formula & system & theory & remark & E$_{m}$(Ti_Cu–V_Cu) along [$\bar{1}$01] [eV] & E$_{m}$(Ti_Cu–V_Cu) along [1$\bar{2}$1] [eV] & Ti interstitial/interstitialcy migration energy, [$\bar{1}$01] direction [eV] & Ti interstitial/interstitialcy migration energy, [1$\bar{2}$1] direction [eV] \\
\hline
Ti diffusion along the coincidence interface of Cu(111) with two sheets of graphene & lattice-matched at 12:13 surface cells with a 16.1° twist, mismatch strain of -1.5% and -1.5% taken up by graphene & r²SCAN+rVV10 & the same calculation in r2SCAN missed its lab check; an idealized interface & 0.62 & 0.62 & 0.50 & 0.50 \\